Computed values

Within ωB97M-V//ωB97X-D3(BJ), gaseous SOF⁻ (singlet, anion of: fluorooxosulfur) is found to have an E(triplet) − E(singlet) of 0.56 eV.